Computed values

Mo in Im-3m, Cu_Mo-O_i pair, 108-site supercell, pair distance 2.66 Å, no shared host neighbors, O coordinated to 5 Mo by PBEsol on rescaled r2SCAN geometries (remark: not checked against measurements; the interaction reaches far, so further shells and periodic images may matter) => binding energy Eb (positive values indicate an attractive interaction) 0.501 eV
one F atom on suspended graphene containing a double vacancy with its 4 rim C atoms replaced by N by HSE06-D3(BJ) on r2SCAN+rVV10 geometries (remark: barely checked against measurements) => binding energy Eb at the lowest-energy site (with respect to the isolated atom, positive for binding) 1.43 eV, formation energy at the deepest site with ½ F2 as reference -0.68 eV, relative stability vs an adatom on the pristine sheet at the deepest site (negative = more stable) -0.19 eV